DFT results

Within r2SCAN+rVV10, KHCO3 [P21/c] is found to have a distance between the nearest hydrogen and oxygen atoms of 1.02 Å, a distance between the nearest carbon and oxygen atoms of 1.25 Å and a distance between the nearest potassium and oxygen atoms of 2.67 Å.

Au2PtAl [P4mm] was studied in r2SCAN, where its spectral reflectance R(λ) at 450 nm equals 52 %, its spectral reflectance R(λ) at 550 nm equals 63 %, its spectral reflectance R(λ) at 633 nm equals 75 % and its spectral reflectance R(λ) at 650 nm equals 76 %.

Within r2SCAN, tetragonal AuZnAl$_4$ [P4/mmm, tetragonal] is found to have a spectral reflectance R(λ) at 450 nm of 66 %, a spectral reflectance R(λ) at 550 nm of 52 %, a spectral reflectance R(λ) at 633 nm of 42 % and a spectral reflectance R(λ) at 650 nm of 41 %.

cubic perovskite ThTaN$_3$ was studied in r2SCAN, where its conduction-band density-of-states effective mass equals 1.0 m_e, its N$_C$ (300 K) equals 2.6e+19 cm⁻³, its CB1–CB2 separation equals 0.00 eV, its hole effective mass equals 0.30 m_e, its density-of-states mass m$_d$* for holes equals 0.56 m_e and its N$_v$ at 300 K equals 1.1e+19 cm⁻³.

Within r2SCAN, tetragonal MgIn$_8$Sn$_2$ [P4/mmm, tetragonal] is found to have an E$_{form}$ of 0.06 eV/atom.

Within r2SCAN, tetragonal Ti$_2$CoPt$_9$ [P4/mmm, tetragonal] is found to have a distance between the nearest titanium and platinum atoms of 2.70 Å, a distance between the nearest cobalt and platinum atoms of 2.76 Å and a smallest platinum–platinum separation d$_{min}$ of 2.76 Å.

Within r2SCAN+rVV10, triclinic AgAuI$_6$ [P-1, triclinic] is found to have a ⟨q$_{Bader}$⟩(Ag) of 0.39 e, a ⟨q$_{Bader}$⟩(Au) of 0.12 e and a ⟨q$_{Bader}$⟩(I) of -0.09 e.

Within r2SCAN, tetragonal Sr$_2$NiZn$_4$Ga$_3$ [P-4m2, tetragonal] is found to have a spectral reflectance R(λ) at 450 nm of 56 %, a spectral reflectance R(λ) at 550 nm of 60 %, a spectral reflectance R(λ) at 633 nm of 56 % and a spectral reflectance R(λ) at 650 nm of 57 %.

K3PbPu3S8 [R-3m] was studied in r2SCAN+rVV10, where its ⟨q$_{Bader}$⟩(K) equals 0.82 e, its ⟨q$_{Bader}$⟩(Pb) equals 1.01 e, its ⟨q$_{Bader}$⟩(Pu) equals 1.94 e and its ⟨q$_{Bader}$⟩(S) equals -1.16 e.

InRuO4 [P2/c] was studied in r2SCAN, where its conduction-band density-of-states effective mass equals 7.3 m_e, its N$_C$ (300 K) equals 5e+20 cm⁻³, its ΔE to next CB (same spin) equals 0.11 eV, its hole effective mass equals 3.4 m_e, its density-of-states mass m$_d$* for holes equals 3.8 m_e and its N$_v$ at 300 K equals 1.8e+20 cm⁻³.

Within r2SCAN, monoclinic La$_3$Ni$_2$Ag$_4$ [C2/m, monoclinic] is found to have a number of 5d electrons per lanthanum atom in filled states of 2.3, a barycentre of the filled part of the La 5d band referenced to the Fermi energy of -2.15 eV, a number of 4f electrons per lanthanum atom in filled states of 0.2, a barycentre of the filled part of the La 4f band referenced to the Fermi energy of -1.81 eV, a number of 3d electrons per nickel atom in filled states of 8.9 and a barycentre of the filled part of the Ni 3d band referenced to the Fermi energy of -1.52 eV.

tetragonal ordered HfIn$_{0.5}$Al$_{0.5}$ [P4/mmm, tetragonal] was studied in r2SCAN, where its plasma frequency ω$_p$ equals 5.26 eV, its rms Fermi velocity ⟨v_F²⟩^(1/2) equals 5.98 ×10⁵ m/s, its resistivity–mean free path product (ρλ) equals 10.9 ×10⁻¹⁶ Ω m², its smallest principal plasma frequency equals 4.73 eV, its maximum Drude plasma frequency equals 5.51 eV and its figure of merit ρλ along the optimal transport axis equals 10.0 ×10⁻¹⁶ Ω m².

cubic BaGa$_{12}$Ge$_4$ [Im-3, cubic] was studied in r2SCAN, where its DOS at the Fermi level equals 0.34 per eV per atom.

orthorhombic La$_5$Au$_2$N$_2$ [Ima2, orthorhombic] was studied in r2SCAN+rVV10, where its bulk modulus B$_0$ equals 71 GPa.

monoclinic ZrTeS [C2/m, monoclinic] was studied in r2SCAN+rVV10, where its calculated band-gap energy (incl. SOC) equals 0.00 eV.

monoclinic Co$_3$IrSe$_8$ [C2/m, monoclinic] was studied in r2SCAN+rVV10, where its ε$_2$ at 3 eV excluding the intraband (Drude) term equals 10 and its ε$_2$ at 5 eV excluding the intraband (Drude) term equals 5.9.